We ran DFT-r2SCAN on trigonal Ti6N in #162 (no spin) and found that its volumetric mass density is 4.65 g/cm^3, its atomization energy per atom is 5.30 eV per atom and its DOS at EF is 0.753 per eV per atom.
When hexagonal ZrNi3Ga2 in #194 is calculated with DFT-r2SCAN, the V/N is 14 A^3/atom.
When triclinic Ag4Ta7(AsF6)F42 in #1 is calculated with DFT-HSE06, the theoretical energy band gap is 3.1 eV.
When triclinic BaZnP2O7 in #2 is calculated with the study of doping limits (r²SCAN, against HSE06's band edges), the n-type doping limit (E_CBM − EF) is 1.72 eV and the p-type doping limit above the VBM is 1.12 eV.
When rhombohedral YScSe2 in #166 is calculated with r²SCANh, the theoretical energy band gap is 0.0 eV.
When monoclinic Bi5Al2O12 in #12 is calculated with DFT-r2SCAN, the ΔHf is -1.7 eV per atom.
We ran rev-vdW-DF2 on monoclinic CuSbTe in #12 and found that its ΔHf is 0.1 eV per atom.
When monoclinic Fe15RuP64 in #5 is calculated with DFT-HSE06, the theoretical energy band gap is 1.8 eV.